We ran transition-state theory on optB88-vdW//r²SCAN+rVV10 on the reaction [C2H3O2]* + Mo(PhEt)2 → [C2H3O2]Mo(PhEt)* + PhEt (Mo(PhEt)2 = bis(ethylbenzene)molybdenum) at a full inhibitor layer of acetic acid (bound by AcOH + OH* → C2H3O2* + H2O; 3.4 per nm²), less one molecule per cell, on a-SiO₂ with a surface OH coverage of 4.1 per nm² (lateral cell area 1.45 nm², under 10 Pa of gas) (remark: not checked against measurements; a structure isn't fully relaxed; from a constrained structure, not a true saddle; one patch of a glass that a learned potential made; the constraint may raise the top; the products lie above the transition state; the separated products may be too high; the slab has a lower form; with estimated vibrations) and found that its log₁₀ of the net reaction rate per surface site (s⁻¹) at 150 °C, side reactions ignored is -14.0, its log₁₀ of the net reaction rate per surface site (s⁻¹) at 250 °C, side reactions ignored is -11.1 and its log₁₀ of the net reaction rate per surface site (s⁻¹) at 350 °C, side reactions ignored is -9.1.